{"formula": "MgSe2Sr", "sg": "#123", "xc": "LDA", "remark": "doubtful: the cell and its end members may not have kept one structure", "energy of mixing from MgSe and SrSe in the Fm-3m structure [meV/atom]": 155.9}